Simulation summary

YTa2Ga4 (No. 139) (compare: mixture) was studied in BEEF-vdW against the same mixture relaxed again, where its formation energy from competing phases (BEEF-vdW) equals 24 meV atom⁻¹.